Calculated properties

[PBE] pyrochlore La2Hf2O7 (space group Fd-3m) (remark: doubtful: it includes the strain energy of another functional's geometry): heat of formation = -3.60 eV per atom
[PBE] L12 ZnPt3 (space group Pm-3m): heat of formation = -0.31 eV per atom
[PET-MAD-S 1.6 (machine-learned potential)] AuAg9InBi (space group Amm2): heat of formation = 0.02 eV per atom
[PBEsol] RbFe2Bi2 (space group I4/mmm): heat of formation = 0.11 eV per atom
[PBE] Ge3Sn4Si (space group Cm): heat of formation = 0.15 eV per atom
[PBE] NaTl (space group Pm-3m): heat of formation = -0.11 eV per atom [experiment: NaTl (Fd-3m): formation enthalpy = -33.08 kJ/mol (298 K)]
[rev-vdW-DF2] Pb3CSe (space group P3m1): heat of formation = 0.48 eV per atom
[PET-MAD-S 1.6 (machine-learned potential)] Be4Zn6SeS3Te6 (space group Pm): heat of formation = -0.67 eV per atom